DFT results

Within r2SCAN+rVV10, polar orthorhombic (Pca21) Hf0.5Zr0.5O2 with Y on 6.25% of the cation sites and compensating vacancies on 1.56% of the O sites ((001) layer, 0% biaxial strain, one quasi-random Hf15Zr15Y2O63 structure, lowest polarization-inversion path found with no constraint on the path, 32 formula units) is found to have a volume per cation at the transition state of 33.96 Å^3 and a computed band gap (at the transition state) of 4.13 eV.
Within r2SCAN, an In atom (bonded to 5 O; 2.90 Å from the defect) at interstitial H (charge -1; as a hydroxyl; nearest metals Ga at 2.3 Å, Zn at 2.4 Å, Zn at 2.7 Å, Ga at 2.8 Å and In at 2.9 Å) in low-density amorphous InGaZnO4 (5.53 g/cm³) (remark: not checked against measurements; a learned potential made the glass; metals trap two of the electrons, and in HSE06 such forms are almost never as stable as charge +1; without the cell's charged background, about 0.2 eV higher per unit of positive charge; with the core hole its sign may differ) is found to have an In 1s BE shift (initial state only) vs. mean In BE of the defect-free film of 0.09 eV and an initial-state ΔBE(In 1s) vs. the same atom without the defect of 0.15 eV.